Simulation summary

rutile (titanium(IV) oxide); PBEsol; energy relative to the Pnma structure -34.75 meV/atom
rock-salt stannous selenide; r2SCAN+rVV10 (remark: doubtful: it includes the strain energy of another functional's geometry); energy relative to the Pnma structure 26.94 meV/atom
cubic germanium(II) sulfide (GeS) (space group F$\bar{4}$3m); rev-vdW-DF2; energy relative to the Pnma structure 366.9 meV/atom
monoclinic barium carbonate (BaCO$_{3}$) (space group C2/m); SevenNet-l3i5 (machine-learned potential); energy relative to the Pnma structure 25.21 meV/atom